SnSe₂, atomically thin sheet by PBE+D3(BJ) -> E_vac − E_CBM 4.9 eV
(112̄0) α-LiAlO₂ surface, 8.5 Å thin film by r2SCAN meta-GGA -> E_vac − E_CBM 2.0 eV
Sc2TiSiO7 in Cm, (010) surface, 4.3 Å film by PW91 -> E_vac − E_CBM 1.9 eV
Sb₂Ge₃O₉, atomically thin sheet by GGA-PBEsol -> E_vac − E_CBM 2.4 eV
Y₂O₃, (100)-oriented film, ~11 Å thick, outermost O replaced by Se by HSE06@PBE -> E_vac − E_CBM 2.9 eV
(110) CaHF surface in F4̄3m, 7.6 Å thin film by GGA-PBEsol -> E_vac − E_CBM 0.9 eV
SrCaCu2Sb2 in P-3m1, (11-20) surface, 6.8 Å film by GGA-PBE -> E_vac − E_CBM 3.6 eV
(100) ordered AlAs₀.₄Sb₀.₆ surface in I4̄m2, 8.5 Å thin film by HSE06 hybrid DFT -> E_vac − E_CBM 4.0 eV